Relaxed structures from a DFT study of Ir on Al's site in InAl7N8 (Cm)

They can include metastable forms and reference structures, such as a clean host or a free molecule. Learned potentials proposed many of the starting structures, and made any amorphous part.

A periodic cell (Al27In4IrN32, net moment 2 μB), relaxed in DD-RSH-CAM with forces of up to 0.13 eV/Å left:
64
Lattice="-5.0701 6.3149 5.4776 5.0701 6.3149 -5.4776 -5.1002 6.3149 -5.4806" pbc="T T T"
Al -0.037 11.039 -8.198
N -0.738 9.474 -7.433
Al -2.635 9.495 -7.327
Al -2.525 12.632 -7.296
N -0.609 12.627 -7.286
Al -2.636 15.793 -7.302
N 1.933 6.316 -5.457
In -0.02 9.452 -5.481
N 2.098 9.463 -5.473
N -3.26 9.64 -5.541
In -5.09 12.626 -5.468
N -2.986 12.658 -5.468
Al -0.042 12.622 -5.434
Al -5.12 15.787 -5.429
N -3.172 15.776 -5.447
N -0.602 7.715 -4.453
Ir -2.605 7.874 -4.505
Al 2.553 7.892 -4.524
N -5.71 8.001 -4.465
N -5.783 10.95 -4.461
Al -2.558 11.083 -4.526
N -0.678 11.143 -4.471
Al -2.547 14.213 -4.523
N -5.758 14.318 -4.466
N -5.744 17.266 -4.465
N -3.191 4.729 -2.714
Al -0.02 4.756 -2.724
N 1.895 4.777 -2.729
Al -5.125 7.921 -2.687
Al -0.012 7.862 -2.69
N 1.902 7.878 -2.715
Al -5.107 11.025 -2.732
N -3.19 11.043 -2.712
Al -0.026 11.068 -2.729
Al -5.106 14.232 -2.728
N -3.192 14.234 -2.717
N -3.227 7.948 -2.51
N -0.72 12.631 -1.962
N -0.718 6.307 -1.938
N -5.823 9.485 -1.949
Al -7.571 12.618 -1.893
Al -2.515 3.16 -1.83
N -0.606 3.157 -1.829
Al -2.605 6.311 -1.794
Al -2.491 9.509 -1.781
N -0.574 9.474 -1.807
N -5.654 12.627 -1.836
Al -2.608 12.64 -1.833
N -8.026 12.498 -0.105
Al -0.059 3.191 0.019
In -5.062 9.456 -0.01
N -2.959 9.495 0.041
In -10.144 12.62 -0.023
Al -5.088 12.579 0.013
N -3.162 6.306 0.05
Al -2.55 4.727 0.953
N -5.739 7.78 1.009
Al -2.534 7.901 0.955
Al -7.596 11.02 0.959
N -5.726 11.136 1.009
Al -2.523 11.065 0.963
N -3.188 4.74 2.745
Al -5.096 7.877 2.751
N -3.178 7.884 2.761

A periodic cell (Al27In4IrN32, charge -2), relaxed in DD-RSH-CAM with forces of up to 0.10 eV/Å left:
64
Lattice="-5.0701 6.3149 5.4776 5.0701 6.3149 -5.4776 -5.1002 6.3149 -5.4806" pbc="T T T"
Al -0.023 11.052 -8.206
N -0.684 9.493 -7.479
Al -2.595 9.426 -7.275
Al -2.536 12.612 -7.28
N -0.634 12.606 -7.272
Al -2.65 15.794 -7.276
N -3.4 9.848 -5.589
In -0.082 9.414 -5.47
N 2.068 9.464 -5.451
In -5.089 12.594 -5.454
N 1.933 6.296 -5.446
In -4.985 6.373 -5.439
Al -0.035 12.616 -5.433
N -2.986 12.674 -5.441
Al -5.13 15.793 -5.425
N -3.179 15.771 -5.419
Ir -2.522 8.169 -5.056
Al 2.49 7.88 -4.496
Al -2.557 11.099 -4.482
Al -2.544 14.218 -4.507
N -5.75 14.306 -4.467
N -5.722 17.293 -4.477
N -0.563 7.66 -4.449
N -5.805 7.998 -4.423
N -5.833 10.957 -4.42
N -0.669 11.154 -4.447
N -3.182 4.72 -2.694
Al 0.002 4.728 -2.703
N 1.913 4.757 -2.727
Al -0.058 7.838 -2.703
Al -5.103 7.915 -2.676
N 1.872 7.869 -2.676
Al -5.122 11.022 -2.711
N -3.197 11.05 -2.683
Al -0.026 11.067 -2.696
Al -5.093 14.227 -2.723
N -3.18 14.221 -2.699
N -3.308 7.914 -2.374
N -0.724 6.275 -1.917
N -5.844 9.486 -1.931
N -0.701 12.633 -1.912
N -0.631 3.14 -1.808
Al -2.535 3.16 -1.801
Al -2.627 6.33 -1.793
Al -2.517 9.447 -1.812
N -0.585 9.461 -1.802
N -5.639 12.623 -1.833
Al -2.593 12.63 -1.796
Al -7.56 12.673 -1.811
In -5.021 9.429 -0.02
N -7.966 12.468 -0.032
Al -5.098 12.562 0.035
Al -0.13 3.183 0.07
N -3.165 6.276 0.075
N -2.925 9.504 0.05
Al -2.533 7.89 0.941
Al -2.591 4.722 0.995
N -5.741 7.773 1.018
Al -7.572 11.016 0.992
N -5.699 11.087 1.029
Al -2.501 11.065 0.975
N -3.194 7.872 2.708
N -3.199 4.751 2.792
Al -5.096 7.871 2.762

A periodic cell (Al27In4IrN32, charge -3, net moment 1 μB), relaxed in DD-RSH-CAM with forces of up to 0.11 eV/Å left:
64
Lattice="-5.0701 6.3149 5.4776 5.0701 6.3149 -5.4776 -5.1002 6.3149 -5.4806" pbc="T T T"
Al -0.015 11.04 -8.196
N -0.726 9.48 -7.477
Al -2.623 9.507 -7.358
Al -2.499 12.62 -7.25
N -0.6 12.6 -7.263
Al -2.596 15.808 -7.246
N -3.344 10.016 -5.732
N 1.987 9.528 -5.493
In -5.057 12.571 -5.456
In -5.063 6.43 -5.423
Al -5.165 9.443 -5.405
In -0.267 9.39 -5.433
N -2.962 12.714 -5.414
Al -5.101 15.797 -5.427
N -3.156 15.793 -5.401
Ir -2.929 8.284 -4.816
Al 2.19 7.877 -4.496
Al -2.532 11.115 -4.503
Al -2.527 14.246 -4.497
N -5.724 14.3 -4.474
N -5.703 17.276 -4.471
N 0.134 7.693 -4.417
N -6.008 8.002 -4.415
N -5.811 10.938 -4.431
N -0.653 11.19 -4.436
N 1.912 4.8 -2.796
N -3.18 4.721 -2.698
Al -0.004 4.752 -2.718
Al -5.15 7.92 -2.742
Al -5.108 11.035 -2.722
N -3.191 11.054 -2.713
Al 0.004 11.073 -2.698
Al -5.092 14.226 -2.72
N -3.179 14.226 -2.698
Al 0.061 7.855 -2.642
N -3.284 7.872 -2.516
N 1.956 7.885 -2.518
N -0.712 6.301 -1.922
Al -2.51 9.43 -1.886
N -5.79 9.502 -1.92
N -0.677 12.639 -1.939
N -0.626 3.15 -1.827
Al -2.539 3.167 -1.778
Al -2.615 6.319 -1.81
N -0.573 9.469 -1.806
N -5.658 12.636 -1.818
Al -2.562 12.618 -1.834
Al -7.586 12.661 -1.782
N -3.083 12.503 -0.062
Al -5.082 6.311 0.048
In -5.008 9.462 0
N -2.909 9.46 0.003
N -8.044 12.481 -0.025
Al -5.024 12.56 0.023
N -3.144 6.301 0.06
Al -2.503 7.881 0.937
Al -2.469 11.046 0.916
Al -2.581 4.701 0.964
N -5.716 7.794 1.018
Al -7.601 11.054 0.982
N -5.721 11.129 1.017
N -3.171 7.89 2.721
N -3.17 4.75 2.786
Al -5.082 7.886 2.768

A periodic cell (Al27In4IrN32, charge -4), relaxed in DD-RSH-CAM:
64
Lattice="-5.0701 6.3149 5.4776 5.0701 6.3149 -5.4776 -5.1002 6.3149 -5.4806" pbc="T T T"
Al -0.018 11.038 -8.216
N -0.717 9.482 -7.516
Al -2.646 9.402 -7.283
Al -2.504 12.6 -7.257
N -0.609 12.588 -7.272
Al -2.602 15.825 -7.255
N -3.364 10.048 -5.657
In -0.319 9.362 -5.456
N 1.972 9.511 -5.504
In -5.055 12.543 -5.471
In -5.042 6.447 -5.446
Al -5.119 9.421 -5.429
Al -0.006 12.615 -5.447
N -2.965 12.725 -5.428
Al -5.1 15.801 -5.44
N -3.161 15.766 -5.407
Ir -2.819 8.048 -5.231
Al 2.199 7.88 -4.496
Al -2.538 11.137 -4.51
N -0.659 11.179 -4.452
Al -2.527 14.239 -4.511
N -5.717 14.291 -4.509
N -5.697 17.289 -4.493
N 0.142 7.683 -4.415
N -5.979 8.015 -4.406
N -5.821 10.919 -4.447
N 1.918 4.779 -2.782
N -3.177 4.714 -2.706
Al 0.014 4.739 -2.72
Al -5.155 7.921 -2.721
Al -5.118 11.032 -2.739
N -3.19 11.045 -2.725
Al 0.011 11.074 -2.717
Al -5.091 14.229 -2.746
N -3.175 14.221 -2.712
Al 0.067 7.849 -2.645
N 1.962 7.882 -2.522
N -3.329 7.913 -2.441
N -0.687 12.633 -1.96
N -0.717 6.296 -1.937
Al -2.511 9.44 -1.875
N -5.803 9.514 -1.917
N -0.629 3.141 -1.844
Al -2.542 3.161 -1.78
Al -2.628 6.336 -1.839
N -0.569 9.468 -1.821
N -5.636 12.636 -1.849
Al -2.565 12.611 -1.839
Al -7.581 12.748 -1.792
N -8.031 12.326 -0.077
N -3.083 12.507 -0.063
N -3.14 6.277 0.026
In -4.983 9.446 -0.013
N -2.891 9.487 -0.008
Al -5.044 12.559 0.013
Al -2.589 4.687 0.949
Al -2.497 7.877 0.872
Al -2.464 11.051 0.932
N -5.725 7.785 0.992
Al -7.583 10.994 0.992
N -5.703 11.107 1.015
N -3.195 7.883 2.58
Al -5.072 7.877 2.742
N -3.174 4.751 2.759

A periodic cell (Al27In4IrN32, charge -2, net moment 2 μB), relaxed in DD-RSH-CAM:
64
Lattice="-5.0701 6.3149 5.4776 5.0701 6.3149 -5.4776 -5.1002 6.3149 -5.4806" pbc="T T T"
Al -0.032 11.036 -8.193
N -0.728 9.478 -7.446
Al -2.629 9.494 -7.343
Al -2.519 12.621 -7.277
N -0.615 12.609 -7.274
Al -2.629 15.788 -7.272
N -3.389 9.858 -5.657
N 2.062 9.472 -5.463
Al -0.034 6.265 -5.428
In -5.015 6.364 -5.442
In -0.105 9.422 -5.441
In -5.071 12.594 -5.446
Al -0.028 12.624 -5.431
N -2.97 12.67 -5.44
Al -5.121 15.788 -5.421
N -3.172 15.753 -5.419
Ir -2.616 8.269 -4.726
Al 2.461 7.881 -4.502
Al -2.538 11.076 -4.497
Al -2.54 14.211 -4.504
N -5.75 14.304 -4.459
N -5.734 17.273 -4.463
N -0.442 7.683 -4.41
N -5.829 7.999 -4.437
N -5.817 10.95 -4.428
N -0.653 11.179 -4.445
N 1.901 4.779 -2.757
N -3.191 4.706 -2.695
Al -0.016 4.74 -2.714
Al -0.008 7.845 -2.681
Al -5.101 7.909 -2.707
N 1.912 7.87 -2.653
Al -5.118 11.026 -2.711
N -3.201 11.052 -2.692
Al -0.021 11.067 -2.697
Al -5.111 14.221 -2.711
N -3.196 14.217 -2.7
N -3.259 7.876 -2.482
N -0.711 6.281 -1.908
Al -2.501 9.438 -1.857
N -5.817 9.477 -1.935
N -0.709 12.631 -1.924
N -0.638 3.141 -1.827
Al -2.541 3.15 -1.804
Al -2.608 6.306 -1.801
N -0.572 9.464 -1.793
Al -7.585 12.625 -1.804
N -5.663 12.623 -1.817
Al -2.598 12.626 -1.805
N -8.032 12.444 -0.051
Al -0.121 3.174 0.044
In -5.032 9.448 -0.01
N -2.932 9.478 0.021
N -3.135 12.598 0.017
N -3.157 6.292 0.066
Al -2.505 11.057 0.943
Al -2.58 4.717 0.978
N -5.73 7.781 1.02
Al -2.527 7.887 0.951
Al -7.602 11.021 0.973
N -5.724 11.103 1.025
N -3.189 4.735 2.774
Al -5.099 7.87 2.768
N -3.182 7.878 2.752

A periodic cell (Al27In4IrN32, charge -1, net moment 1 μB), relaxed in DD-RSH-CAM:
64
Lattice="-5.0701 6.3149 5.4776 5.0701 6.3149 -5.4776 -5.1002 6.3149 -5.4806" pbc="T T T"
Al -0.034 11.035 -8.199
N -0.735 9.476 -7.434
Al -2.635 9.502 -7.332
Al -2.522 12.63 -7.293
N -0.612 12.618 -7.286
Al -2.631 15.789 -7.291
N -3.342 9.786 -5.592
In -5.023 6.339 -5.461
N 1.933 6.297 -5.462
In -0.047 9.431 -5.459
N 2.086 9.468 -5.468
In -5.083 12.614 -5.465
N -2.98 12.674 -5.46
Al -0.034 12.619 -5.438
Al -5.12 15.79 -5.431
N -3.17 15.766 -5.435
Ir -2.564 8.099 -4.752
Al 2.507 7.882 -4.513
N -5.784 8.004 -4.461
Al -2.553 11.101 -4.511
N -0.669 11.154 -4.46
Al -2.541 14.217 -4.515
N -5.752 14.314 -4.464
N -5.736 17.272 -4.468
N -0.524 7.683 -4.445
N -5.808 10.96 -4.446
N -3.19 4.711 -2.703
Al -0.013 4.748 -2.722
N 1.902 4.777 -2.748
Al -0.018 7.849 -2.698
Al -5.103 7.914 -2.717
N 1.903 7.874 -2.689
Al -5.113 11.027 -2.727
N -3.194 11.045 -2.707
Al -0.024 11.064 -2.711
Al -5.107 14.226 -2.72
N -3.189 14.221 -2.707
N -3.247 7.91 -2.538
N -5.818 9.478 -1.952
N -0.717 6.293 -1.929
N -0.706 12.629 -1.936
Al -2.525 3.155 -1.818
N -0.618 3.15 -1.83
Al -2.612 6.32 -1.824
Al -2.501 9.456 -1.836
N -0.576 9.463 -1.807
Al -7.572 12.618 -1.835
N -5.654 12.622 -1.83
Al -2.597 12.627 -1.816
N -8.009 12.461 -0.051
Al -0.106 3.191 0.034
N -3.159 6.303 0.047
In -5.043 9.438 -0.018
N -2.942 9.483 0.02
Al -5.093 12.569 0.027
Al -2.511 11.059 0.945
Al -2.57 4.73 0.965
N -5.733 7.773 1.017
Al -2.53 7.894 0.951
Al -7.589 11.013 0.975
N -5.713 11.104 1.015
N -3.189 4.742 2.763
Al -5.092 7.87 2.762
N -3.176 7.881 2.761

A periodic cell (Al27In4IrN32, charge -1, net moment 3 μB), relaxed in DD-RSH-CAM:
64
Lattice="-5.0701 6.3149 5.4776 5.0701 6.3149 -5.4776 -5.1002 6.3149 -5.4806" pbc="T T T"
Al -0.04 11.035 -8.204
N -0.745 9.473 -7.445
Al -2.643 9.499 -7.332
Al -2.524 12.626 -7.289
N -0.619 12.609 -7.283
Al -2.631 15.792 -7.291
N -3.286 9.69 -5.583
In -5.072 6.336 -5.478
In -0.024 9.474 -5.493
N 2.104 9.479 -5.482
In -5.089 12.624 -5.475
N -2.988 12.658 -5.46
Al -0.04 12.623 -5.436
Al -5.118 15.788 -5.432
N -3.17 15.762 -5.437
N -0.402 7.735 -4.471
Al 2.498 7.891 -4.522
N -5.778 8.011 -4.461
Ir -2.541 7.995 -4.5
N -5.781 10.955 -4.458
Al -2.561 11.069 -4.532
N -0.68 11.158 -4.466
Al -2.547 14.209 -4.52
N -5.758 14.315 -4.468
N -5.742 17.264 -4.468
N -3.194 4.719 -2.711
Al -0.027 4.76 -2.733
N 1.889 4.781 -2.744
Al -5.138 7.914 -2.701
Al 0.008 7.867 -2.708
N 1.924 7.874 -2.679
Al -5.109 11.027 -2.729
N -3.193 11.033 -2.713
Al -0.025 11.067 -2.723
Al -5.112 14.226 -2.725
N -3.194 14.224 -2.713
N -3.284 7.912 -2.465
N -0.716 12.633 -1.962
N -0.724 6.312 -1.945
N -5.824 9.49 -1.947
Al -2.516 3.158 -1.828
N -0.611 3.155 -1.841
Al -2.619 6.309 -1.796
Al -2.503 9.47 -1.802
N -0.576 9.469 -1.805
Al -7.588 12.611 -1.848
N -5.66 12.626 -1.831
Al -2.597 12.625 -1.836
N -8.071 12.465 -0.092
Al -0.066 3.18 0.024
In -5.056 9.461 -0.013
N -2.954 9.485 0.039
Al -5.066 12.589 0.016
N -3.113 12.602 0.004
N -3.161 6.299 0.059
Al -2.547 4.723 0.958
N -5.737 7.783 1.006
Al -2.535 7.894 0.959
Al -7.612 11.032 0.951
N -5.732 11.14 1.002
Al -2.512 11.056 0.953
N -3.187 4.732 2.744
Al -5.093 7.875 2.749
N -3.178 7.879 2.762
